{"compound": "La₂Si₃O₉", "space_group": "#12", "method": "r2SCAN + SOC", "SOC-induced valence-band spin splitting [meV]": 0.00, "valence-band spin-splitting strength α_v [eV Å]": 0.00, "spin-orbit-induced spin splitting in the conduction band [meV]": 0.00, "spin-splitting coefficient α for conduction electrons [eV Å]": 0.00}
{"compound": "C20H11F2NO2", "space_group": "P-1", "method": "r2SCAN + SOC", "SOC-induced valence-band spin splitting [meV]": 0.00, "valence-band spin-splitting strength α_v [eV Å]": 0.00, "spin-orbit-induced spin splitting in the conduction band [meV]": 0.00, "spin-splitting coefficient α for conduction electrons [eV Å]": 0.00}
{"compound": "marcasite-type ruthenium diphosphide", "method": "r2SCAN + SOC", "SOC-induced valence-band spin splitting [meV]": 0.00, "valence-band spin-splitting strength α_v [eV Å]": 0.00, "spin-orbit-induced spin splitting in the conduction band [meV]": 0.00, "spin-splitting coefficient α for conduction electrons [eV Å]": 0.00}
{"compound": "Tl₆TeO₁₂", "space_group": "#148", "method": "r2SCAN + SOC", "SOC-induced valence-band spin splitting [meV]": 0.00, "valence-band spin-splitting strength α_v [eV Å]": 0.00, "spin-orbit-induced spin splitting in the conduction band [meV]": 0.00, "spin-splitting coefficient α for conduction electrons [eV Å]": 0.00}
{"compound": "CaAl₂Si₆O₁₆", "space_group": "#1", "method": "r2SCAN + SOC", "SOC-induced valence-band spin splitting [meV]": 7, "spin-orbit-induced spin splitting in the conduction band [meV]": 0.00}
{"compound": "RbCuF₄", "space_group": "#14", "method": "r2SCAN + SOC", "SOC-induced valence-band spin splitting [meV]": 0.00, "valence-band spin-splitting strength α_v [eV Å]": 0.00, "spin-orbit-induced spin splitting in the conduction band [meV]": 0.00, "spin-splitting coefficient α for conduction electrons [eV Å]": 0.00}
{"compound": "K(NH3)2Cl", "space_group": "C2/c", "method": "r2SCAN + SOC", "SOC-induced valence-band spin splitting [meV]": 0.00, "valence-band spin-splitting strength α_v [eV Å]": 0.00, "spin-orbit-induced spin splitting in the conduction band [meV]": 0.00, "spin-splitting coefficient α for conduction electrons [eV Å]": 0.00}
{"compound": "HgZnTe2", "space_group": "Pna21", "method": "r2SCAN + SOC", "SOC-induced valence-band spin splitting [meV]": 0.00, "spin-orbit-induced spin splitting in the conduction band [meV]": 0.00, "spin-splitting coefficient α for conduction electrons [eV Å]": 0.49}
{"compound": "RbMgInAs₂", "space_group": "#12", "method": "r2SCAN + SOC", "SOC-induced valence-band spin splitting [meV]": 0.00, "valence-band spin-splitting strength α_v [eV Å]": 0.00, "spin-orbit-induced spin splitting in the conduction band [meV]": 0.00, "spin-splitting coefficient α for conduction electrons [eV Å]": 0.00}
{"compound": "FrBi(SO₄)₂", "space_group": "#148", "method": "r2SCAN + SOC", "SOC-induced valence-band spin splitting [meV]": 0.00, "valence-band spin-splitting strength α_v [eV Å]": 0.00, "spin-orbit-induced spin splitting in the conduction band [meV]": 0.00, "spin-splitting coefficient α for conduction electrons [eV Å]": 0.00}
{"compound": "Ca₃Al₂N₄", "space_group": "#58", "method": "r2SCAN + SOC", "SOC-induced valence-band spin splitting [meV]": 0.00, "valence-band spin-splitting strength α_v [eV Å]": 0.00, "spin-orbit-induced spin splitting in the conduction band [meV]": 0.00, "spin-splitting coefficient α for conduction electrons [eV Å]": 0.00}
{"compound": "RbKHfS₃", "space_group": "#15", "method": "r2SCAN + SOC", "SOC-induced valence-band spin splitting [meV]": 0.00, "valence-band spin-splitting strength α_v [eV Å]": 0.00, "spin-orbit-induced spin splitting in the conduction band [meV]": 0.00, "spin-splitting coefficient α for conduction electrons [eV Å]": 0.00}
{"compound": "CsReOF₆", "space_group": "#14", "method": "r2SCAN + SOC", "SOC-induced valence-band spin splitting [meV]": 0.00, "valence-band spin-splitting strength α_v [eV Å]": 0.00, "spin-orbit-induced spin splitting in the conduction band [meV]": 0.00, "spin-splitting coefficient α for conduction electrons [eV Å]": 0.00}
{"compound": "strontium hydride iodide", "space_group": "#129", "method": "r2SCAN + SOC", "SOC-induced valence-band spin splitting [meV]": 0.00, "valence-band spin-splitting strength α_v [eV Å]": 0.00, "spin-orbit-induced spin splitting in the conduction band [meV]": 0.00, "spin-splitting coefficient α for conduction electrons [eV Å]": 0.00}
{"compound": "Ag₂SiTe₃", "space_group": "#14", "method": "r2SCAN + SOC", "SOC-induced valence-band spin splitting [meV]": 0.00, "valence-band spin-splitting strength α_v [eV Å]": 0.00, "spin-orbit-induced spin splitting in the conduction band [meV]": 0.00, "spin-splitting coefficient α for conduction electrons [eV Å]": 0.00}
{"compound": "Tl₄Nb₂S₁₁", "space_group": "#2", "method": "r2SCAN + SOC", "SOC-induced valence-band spin splitting [meV]": 0.00, "valence-band spin-splitting strength α_v [eV Å]": 0.00, "spin-orbit-induced spin splitting in the conduction band [meV]": 0.00, "spin-splitting coefficient α for conduction electrons [eV Å]": 0.00}
{"compound": "Cs₄HgP₂S₈", "space_group": "#2", "method": "r2SCAN + SOC", "SOC-induced valence-band spin splitting [meV]": 0.00, "valence-band spin-splitting strength α_v [eV Å]": 0.00, "spin-orbit-induced spin splitting in the conduction band [meV]": 0.00, "spin-splitting coefficient α for conduction electrons [eV Å]": 0.00}
{"compound": "ZnGeF6", "space_group": "R-3", "method": "r2SCAN + SOC", "SOC-induced valence-band spin splitting [meV]": 0.00, "valence-band spin-splitting strength α_v [eV Å]": 0.00, "spin-orbit-induced spin splitting in the conduction band [meV]": 0.00, "spin-splitting coefficient α for conduction electrons [eV Å]": 0.00}
{"compound": "Sr₃OS₂", "space_group": "#164", "method": "r2SCAN + SOC", "SOC-induced valence-band spin splitting [meV]": 0.00, "valence-band spin-splitting strength α_v [eV Å]": 0.00, "spin-orbit-induced spin splitting in the conduction band [meV]": 0.00, "spin-splitting coefficient α for conduction electrons [eV Å]": 0.00}
{"compound": "Ba₂GaSe₄", "space_group": "#14", "method": "r2SCAN + SOC", "SOC-induced valence-band spin splitting [meV]": 0.00, "valence-band spin-splitting strength α_v [eV Å]": 0.00, "spin-orbit-induced spin splitting in the conduction band [meV]": 0.00, "spin-splitting coefficient α for conduction electrons [eV Å]": 0.00}
{"compound": "apatite-type Ca₅(PO₄)₃Br", "method": "r2SCAN + SOC", "SOC-induced valence-band spin splitting [meV]": 0.00, "valence-band spin-splitting strength α_v [eV Å]": 0.00, "spin-orbit-induced spin splitting in the conduction band [meV]": 0.00, "spin-splitting coefficient α for conduction electrons [eV Å]": 0.00}
{"compound": "C12H22N4", "space_group": "P-1", "method": "r2SCAN + SOC", "SOC-induced valence-band spin splitting [meV]": 0.00, "valence-band spin-splitting strength α_v [eV Å]": 0.00, "spin-orbit-induced spin splitting in the conduction band [meV]": 0.00, "spin-splitting coefficient α for conduction electrons [eV Å]": 0.00}
{"compound": "Na₄Mg₃H₁₀", "space_group": "#139", "method": "r2SCAN + SOC", "SOC-induced valence-band spin splitting [meV]": 0.00, "valence-band spin-splitting strength α_v [eV Å]": 0.00, "spin-orbit-induced spin splitting in the conduction band [meV]": 0.00, "spin-splitting coefficient α for conduction electrons [eV Å]": 0.00}
{"compound": "CaGeTe2", "space_group": "P4/mmm", "method": "r2SCAN + SOC", "SOC-induced valence-band spin splitting [meV]": 0.00, "valence-band spin-splitting strength α_v [eV Å]": 0.00, "conduction-band spin-orbit splitting Δ_SO [eV]": 0.19, "spin-orbit-induced spin splitting in the conduction band [meV]": 0.00, "spin-splitting coefficient α for conduction electrons [eV Å]": 0.00}
{"compound": "strontium thioaluminate", "space_group": "#66", "method": "r2SCAN + SOC", "SOC-induced valence-band spin splitting [meV]": 0.00, "valence-band spin-splitting strength α_v [eV Å]": 0.00, "spin-orbit-induced spin splitting in the conduction band [meV]": 0.00, "spin-splitting coefficient α for conduction electrons [eV Å]": 0.00}
{"compound": "RbLi₂AcBr₆", "space_group": "#148", "method": "r2SCAN + SOC", "SOC-induced valence-band spin splitting [meV]": 0.00, "valence-band spin-splitting strength α_v [eV Å]": 0.00, "spin-orbit-induced spin splitting in the conduction band [meV]": 0.00, "spin-splitting coefficient α for conduction electrons [eV Å]": 0.00}
{"compound": "Rb₂ZrSiO₅", "space_group": "#62", "method": "r2SCAN + SOC", "SOC-induced valence-band spin splitting [meV]": 0.00, "valence-band spin-splitting strength α_v [eV Å]": 0.00, "spin-orbit-induced spin splitting in the conduction band [meV]": 0.00, "spin-splitting coefficient α for conduction electrons [eV Å]": 0.00}
{"compound": "BaAuScSe₃", "space_group": "#11", "method": "r2SCAN + SOC", "SOC-induced valence-band spin splitting [meV]": 0.00, "valence-band spin-splitting strength α_v [eV Å]": 0.00, "spin-orbit-induced spin splitting in the conduction band [meV]": 0.00, "spin-splitting coefficient α for conduction electrons [eV Å]": 0.00}
{"compound": "Li₃AlAs₂", "space_group": "#72", "method": "r2SCAN + SOC", "SOC-induced valence-band spin splitting [meV]": 0.00, "valence-band spin-splitting strength α_v [eV Å]": 0.00, "spin-orbit-induced spin splitting in the conduction band [meV]": 0.00, "spin-splitting coefficient α for conduction electrons [eV Å]": 0.00}
{"compound": "Ca4Ti4GeSi3O20", "space_group": "P1", "method": "r2SCAN + SOC", "SOC-induced valence-band spin splitting [meV]": 0.00, "spin-orbit-induced spin splitting in the conduction band [meV]": 0.00}
{"compound": "(P3N5H5Cl4)(P2O2NCl4)", "space_group": "P-1", "method": "r2SCAN + SOC", "SOC-induced valence-band spin splitting [meV]": 0.00, "valence-band spin-splitting strength α_v [eV Å]": 0.00, "spin-orbit-induced spin splitting in the conduction band [meV]": 0.00, "spin-splitting coefficient α for conduction electrons [eV Å]": 0.00}
{"compound": "Sr₃TeS₂", "space_group": "#71", "method": "r2SCAN + SOC", "SOC-induced valence-band spin splitting [meV]": 0.00, "valence-band spin-splitting strength α_v [eV Å]": 0.00, "spin-orbit-induced spin splitting in the conduction band [meV]": 0.00, "spin-splitting coefficient α for conduction electrons [eV Å]": 0.00}